First-principles data

francium lithium thallium chloride (Fr2LiTlCl6) [Fm-3m, cubic]
functional: r²SCAN+rVV10
distance to the next valence band: 0.00 eV

rubidium lithium beryllium chloride (RbLiBe2Cl6) [R-3, rhombohedral]
functional: r²SCAN+rVV10
nearest neighbours (Be–Cl): 1.92 Å
nearest neighbours (Li–Cl): 2.57 Å
nearest neighbours (Rb–Cl): 3.24 Å

La4P3Cl [Cmmm, orthorhombic]
functional: r²SCAN+rVV10
electrons per atom (filled shells, La 5d): 2.0
band centre from the Fermi level (filled shells, La 5d): -2.89 eV
electrons per atom (filled shells, La 4f): 0.2
band centre from the Fermi level (filled shells, La 4f): -2.18 eV
electrons per atom (filled shells, P 3p): 3.8
band centre from the Fermi level (filled shells, P 3p): -2.59 eV

Hf-Ti-Cu-Zn compound HfTiCuZn [F-43m, cubic]
functional: DFT-r2SCAN
electrons per atom (filled shells, Hf 5d): 3.5
band centre from the Fermi level (filled shells, Hf 5d): -2.10 eV
electrons per atom (filled shells, Ti 3d): 3.0
band centre from the Fermi level (filled shells, Ti 3d): -1.47 eV
electrons per atom (filled shells, Cu 3d): 9.6
band centre from the Fermi level (filled shells, Cu 3d): -3.33 eV